Computed values

When the reaction Hf(MeCp)2Me(OMe) → C14H19HfO* + H* (by C-H scission; Hf(MeCp)2Me(OMe) = methoxo(methyl)bis(methylcyclopentadienyl)hafnium) at a full inhibitor layer of ethanol (bound by EtOH → C2H5O* + ½ H2; 5.7 per nm²) on clean Ru(0001) surface (surface cell area 1.57 nm²) is calculated with r2SCAN+rVV10 (remark: an unconfirmed saddle), the net Bader charge of the reacting Ru atom at the TS is 0.09 e, the net Bader charge of the reacting C atom at the TS is -0.14 e and the net Bader charge of the reacting H atom at the TS is -0.06 e.